formula & space group & system & theory & remark & ρ$_{ph}$(300 K) in the ab plane [uOhm cm] & phonon contribution to the c-axis resistivity at 300 K [uOhm cm] & EPC constant λ & electronic mean free path ℓ at 300 K [nm] \\
\hline
ZrCoAl$_5$ & P4/mmm & - & r2SCAN & - & 8.047 & 14.64 & 0.197 & 17.32 \\
Ti$_4$AuAsC$_2$ & P-6m2 & lattice fixed to that of Ti$_4$AuAsN$_2$ & PBEsol & - & 53.92 & 65.06 & 0.754 & 3.067 \\
Hf$_2$GaSb$_3$ & P-4m2 & lattice fixed to that of Hf$_2$SnSb$_3$ & PBEsol & - & 39.79 & 130.0 & 0.612 & 4.420 \\
Ti$_3$Ni$_3$GeSi$_2$ & P-62m & lattice fixed to that of Ti$_3$Pd$_3$GeSi$_2$ & r2SCAN & doubtful & 258.7 & 109.5 & 0.557 & 1.749 \\